First-principles data

the CaCu2Ga2 (112) surface (space group I4/mmm) was studied in r2SCAN, where its E_vac − E_F equals 3.88 eV.